DFT results

formula	system	theory	kinetic energy of the SiBr centre-of-mass motion normal to the surface after 77.57 fs [eV]	kinetic energy of the SiBr centre-of-mass motion normal to the surface after 90.94 fs [eV]	kinetic energy of the SiBr centre-of-mass motion normal to the surface after 102.69 fs [eV]
bromine-modified silicon (100) (starting surface: clean, p(2×2) asymmetric dimers, amount added: 5.1 atoms/nm²)	recoil ejection of SiBr from the surface, 1.18 nm² cell, 0 K, one simulation of a 17.2 eV kick along the outward normal to the whole SiBr unit, which is anchored by 3 Si-Si bonds and whose Si sits 2.10 Å below the top atom	r²SCAN molecular dynamics	8.71	8.46	8.36